Crystal	Space group	Method	Remark	Formation enthalpy [eV atom⁻¹]
I4In2Sr	C2/m, No. 12	rev-vdW-DF2	doubtful: it includes the strain energy of another functional's geometry	-1.24
ordered LiBa0.5Ca0.5P	P-3m1, No. 164	SCAN+rVV10	doubtful: it includes the strain energy of another functional's geometry	-1.15
Pb7S6Te	R-3m, No. 166	vdW-DF3-opt2	-	-0.63
BaCaRu3O10	Cm	SevenNet-0 (machine-learned potential)	-	-1.47
Co2Cu5Ni3Pt6	C2, No. 5	r2SCAN meta-GGA	-	-0.09
AlCo2Cu2	I4/mmm, No. 139	r2SCAN meta-GGA	doubtful: it relaxed to a cell whose proportions differ from the given one's by over 8%	-0.07
CsF4InK2	Cm, No. 8	PET-MAD-S 1.6+D3(BJ) (machine-learned potential)	-	-2.67
RbS2Sc	R-3m, No. 166	HSE06 hybrid DFT	-	-1.93
LaOPZn	P4/nmm, No. 129	HSE06 hybrid DFT	-	-2.01
CoGeNb	F-43m, No. 216	DFT (PBEsol)	-	-0.58
Au4Ca5Ge	P4/mmm, No. 123	TM	doubtful: it includes the strain energy of another functional's geometry	-0.61
AlFe5Ti4	P4/mmm, No. 123	DFT (PBEsol)	-	-0.48
Cl4Cs2O2Os	I4/mmm, No. 139	r2SCAN meta-GGA	-	-1.54
BaBiI6Li	P312, No. 149	DFT (PBEsol)	-	-1.24
AgGa2Pt	Pmc2_1, No. 26	optB86b-vdW	doubtful: it includes the strain energy of another functional's geometry	-0.33
InRh2Y3	P4/mmm, No. 123	vdW-DF2	doubtful: it includes the strain energy of another functional's geometry	-0.75